Computed values

adsorbed layer of O atoms on Ir(100), lateral cell area: 1.19 nm²; harmonic free energies on rev-vdW-DF2 (remark: rough, and ignores reactions); equilibrium adsorbate coverage at 200 °C, p(O₂) = 10 Pa: 13.4 per nm²; equilibrium adsorbate coverage at 300 °C, p(O₂) = 10 Pa: 13.4 per nm²; equilibrium adsorbate coverage at 400 °C, p(O₂) = 10 Pa: 13.4 per nm²